Computed values

trigonal barium strontium mercury antimonide (BaSrHg$_2$Sb$_2$) (space group P-3m1, #164) | LDA | calculated band gap 0.0 eV